Calculated properties

According to DFT-r2SCAN, the (110) facet of MgSc₃N [Pm-3m, #221] has a surface energy σ of 1.83 J m⁻².